| Compound | Symmetry | System | Functional | Remark | Result |
|---|---|---|---|---|---|
| isolated neutral S–Os atom pair | - | lowest state found, impact parameter b = 0, vs. Ecm | scalar-relativistic r2SCAN | not checked against measurements; lacks spin-orbit coupling, which matters here | minimum approach distance at an energy of 1 eV 1.616 Å; minimum approach distance at an energy of 3 eV 1.564 Å; minimum approach distance at an energy of 10 eV 1.446 Å; minimum approach distance at an energy of 30 eV 1.277 Å; minimum approach distance at an energy of 100 eV 1.044 Å |
| surface reaction SiH2Br2_ads → SiHBr2_ads + H_ads on C54-type TiSi2(131) terminated by both Si and Ti atoms (axis convention a < b < c) | - | - | harmonic transition-state theory on optB88-vdW//rev-vdW-DF2 | the same calculation in rev-vdW-DF2 missed its lab check on barriers; an adsorbate has partly split; the barrier may be too low, as DFT didn't follow the whole path; it probably has a faster way to split | log10 of the forward rate constant in s⁻¹ at 200 °C 9.5; log10 of the forward rate constant in s⁻¹ at 300 °C 10.2; log10 of the forward rate constant in s⁻¹ at 400 °C 10.7 |
| bare Mo(110) | - | MoCl5 adsorbed on a full inhibitor layer of acetone (bound by acetone → C3H5O* + ½ H2; 4.6 per nm²), 1.54 nm² cell | optB88-vdW//r2SCAN+rVV10 | not checked against measurements; the adsorbed precursor is ionized, so this holds only at about one per cell | non-dissociative adsorption energy (negative if bound) -1.68 eV |
| HCHO(ads) on a-Al2O3, OH site density 7.2 /nm² | - | coverage 0.90 per nm², reacted: CH3O2 (with OH from the surface, on Al) | RPBE-D3//r2SCAN+rVV10 | not checked against measurements; one small patch, and a learned potential made the glass; the surface is metastable, as it has a lower form; other products may be lower | E_ads for reactive adsorption from the gas phase (negative if exothermic) -0.84 eV |
| W5Si3 | I4/mcm | C interstitial defect | r2SCAN meta-GGA | - | relaxation volume V_rel calculated with a supercell of 192 lattice sites 6.3 Å³; d_min(defect–Si) 1.89 Å; Bader charge on the C point-defect atom -2.40 e |
| Al(CH3)2Cl2 on the Al-terminated (110) surface of Al3Ta | - | - | rev-vdW-DF2 | - | net Bader charge of the adsorbate -0.94 e; ΔWF on adsorption, 1.4 nm² per adsorbate 0.36 eV; highest adsorbate normal-mode frequency (harmonic approximation) 3012 cm⁻¹ |
| NiAl | Pm-3m | under a constant hydrostatic pressure of 8 GPa, in tension along [100], other stresses relaxed, stress and strain counted from the hydrostatic state | r2SCAN meta-GGA | past the first instability in r2SCAN | volumetric strain at a tensile strain of 70% 29.6 % |
| perovskite SrTiO3 supercell of 8 formula units with 1 Ti replaced by Sc and 1 H added interstitially | - | lowest-energy config. found, stress = 0, SG P1, pseudocubic a ≤ b ≤ c, single domain, 0 K, const. strain | r2SCAN+rVV10 with PBEsol's Born charges and ε∞ | this method missed its lab check; a very soft mode makes the permittivity uncertain along one axis; the cell is polar, so this may be a frozen ferroelectric's response; omits the quantum motion that keeps real SrTiO3 non-polar | isotropic average of the static dielectric tensor 268; zero-frequency relative permittivity along a 123; static relative permittivity along the b axis 620; static dielectric constant along c 60.9 |
| Ag2ScAl | Fm-3m | r2SCAN-relaxed structure | r2SCAN + SOC + Boltzmann transport with a constant mean free path | the same calculation in r2SCAN missed its lab check | apparent carrier concentration from the magnitude of the mean Hall coefficient at 295 K 2.26 ×10²² cm⁻³; carrier Hall mobility normalised to a mean free path of 1 nm at 295 K 1.95 cm2/V·s |
| gas-phase electron–WS3 collision process yielding the WS2⁺ fragment ion, a neutral S atom and 2 free electrons | - | - | PBE0-D3(BJ)//ωB97X-D3(BJ) | not checked against measurements | 0 K thermochemical threshold energy 12.81 eV |
| amorphous SiO2 with a surface OH concentration of 4.1 × 10¹⁴ cm⁻² | - | etch step (*O)2SiF2 + HF(g) + H2O(g) → (*O)SiF3 + *OH + H2O(g) (HF breaking the Si-O back bond, with H2O as the proton's relay), Si site with initial d(Si–F) = 1.58, 1.58 Å and d(Si–O) = 1.59, 1.61 Å, 1.45 nm² supercell | rev-vdW-DF2//r2SCAN+rVV10 | r2SCAN+rVV10 missed its lab check on barriers; one patch of a glass that a learned potential made; one site of one small amorphous model; the reference surface relaxed to a lower form; the surface is metastable, as it has a lower form | intrinsic barrier from the adsorbed state 0.74 eV; transition-state energy relative to the separated reactants -0.48 eV; barrier for the reverse step, starting from an intermediate 0.70 eV |
| single Ta atom on free-standing monolayer 1H-MoS2 with one S of the top layer substituted by O | - | deposited from above, final relaxed position, 81 atoms in the periodic sheet | r2SCAN+rVV10 | - | highest occupied molecular orbital (HOMO) energy with respect to the vacuum on the atom's side of the sheet -4.68 eV; lowest unoccupied level relative to vacuum on the atom side -4.34 eV |
| Cl_Si in PtSi(011) (Si termination, depth 5.1 Å) | - | indices refer to a cell with b < a < c | BEEF-vdW on rescaled rev-vdW-DF2 geometries | the same calculation in rev-vdW-DF2 missed its lab check on pure metals | E_sub (Cl from HCl(g) − ½H2(g), Si to Si(s)) 2.99 eV |
| gaseous Sc(SiHCl2)Cl2 | - | - | ωB97X-D3(BJ) | - | electric dipole magnitude 1.93 D |
| HfZrO4 | P-1 | B on Zr's site, an ordered alloy, with chemical potentials relative to the elements of 0 eV for B and 0 eV for Zr | r2SCAN with HSE06 band edges + a polaron self-interaction correction | not checked against measurements | charge-state 0 formation energy (EF at the VB maximum) 7.21 eV |
| a-In–Ga–Zn–O with cation ratio In:Ga:Zn = 2:1:2 | - | Ga atom (with a share of the trapped electrons; neighbours O at 1.86, 1.91 and 1.91 Å; nearest metal Ga at 2.57 Å; 1.65 Å from the defect) at an O vacancy (charge 0; the missing O was bonded to 2 Ga and 1 Zn; nearest metals Ga at 1.4 Å, Ga at 1.7 Å, Zn at 2.0 Å, Zn at 3.0 Å and In at 3.2 Å) | r2SCAN meta-GGA | not checked against measurements; a learned potential made the glass; with the core hole its sign may differ | initial-state chemical shift of the Ga 1s binding energy from its mean in the defect-free film 0.09 eV; change in the atom's initial-state Ga 1s binding energy on introducing the defect 0.14 eV |